DFT results

* Ga5PAs4 (space group Cm), Sn substituting for As (site 3 of 4), 1 in 12: SevenNet-0 (machine-learned potential) substitution energy E<sub>sub</sub> 1.03 eV
* GeSc<sub>2</sub>TiO<sub>6</sub> (space group R3, No. 146): MACE-MPA-0 (machine-learned potential) formation enthalpy -2.96 eV atom⁻¹
* WTiSe<sub>2</sub>Te<sub>2</sub> (space group P-6m2, No. 187), S dopant on a Te site, 1 out of 8: rev-vdW-DF2 substitution energy E<sub>sub</sub> -1.22 eV
* hcp Cd: DFT-PBEsol DOS within ~0.4 eV of E<sub>F</sub> 0.263 states/eV per atom, direction-averaged ω<sub>p</sub> 7.956 eV, free-carrier plasma energy in the ab plane 7.573 eV, bare c-axis plasma frequency ω<sub>p</sub>,c 8.673 eV, direction-averaged resistivity scaling figure of merit (ρ<sub>0λ</sub>) 12.06 10⁻¹⁶ Ω m², resistivity–mean free path product in the basal plane 12.80 10⁻¹⁶ Ω m²
* (10-10)-oriented TaSiC<sub>2</sub> surface (space group P6<sub>3</sub>mc, No. 186), 13.9 Å thick film: DFT-PBEsol DOS within ~0.2 eV of E<sub>F</sub> 0.313 states/eV per atom
* (11-20)-oriented PbCdSeTe surface (space group R3m, No. 160), 4.4 Å thick film: DFT-PBE surface energy σ 0.10 J/m²
* Sb<sub>2</sub>S<sub>3</sub> (space group Pnma, No. 62): PBE0 theoretical bandgap 2.45 eV; vs lab value: band gap = 1.62 eV
* (100)-oriented monoclinic NaNiO<sub>2</sub> surface, 7.5 Å thick film: optB88-vdW (remark: doubtful: the average over energy may be far from the value at the Fermi level itself, and can even change the other way) spin polarization around the Fermi energy -56.64 %
* ordered W<sub>0.5</sub>Mo<sub>0.5</sub>Ge<sub>0.5</sub>Si<sub>1.5</sub> (space group Cm, No. 8): DFT-r2SCAN formation enthalpy -0.27 eV atom⁻¹
* ZrSnTe4 (space group P2/m), sheet, 2 layers: DFT-PBE workfunction 5.19 eV
* Ruddlesden–Popper Cs2CdCl4 (space group I4/mmm), (100) surface, 5.4 Å film: DFT-PBE surface energy σ 0.11 J/m²
* MgZnGeO4 (space group I212121), neutral Ge-on-Zn antisite, 28-atom cell, from the pure elements: PET-OMat-S (machine-learned potential) formation energy E<sub>f</sub> 1.86 eV
* (100)-oriented rutile-type ZrO<sub>2</sub> surface, 12.3 Å thick film: rigid-ion Morse (force field) surface energy σ 2.52 J/m²; vs lab value: ZrO2 (amorphous): mean surface energy = 0.5 J/m² (surface in air, drop solution calorimetry)
* TaW, (100) film, thickness t ≈ 10 Å: DFT-r2SCAN DOS within ~0.2 eV of E<sub>F</sub> 1.142 states/eV per atom
* ordered Sn<sub>0.5</sub>Ge<sub>0.5</sub>C (space group Cm, No. 8): DFT (LDA) formation enthalpy 0.60 eV atom⁻¹
* (11-20)-oriented ordered Ga<sub>0.5</sub>Al<sub>0.5</sub>N surface (space group P3m1, No. 156), 9.5 Å thick film: DFT (LDA) (remark: doubtful: it includes the strain energy of another functional's geometry) surface energy σ 2.24 J/m²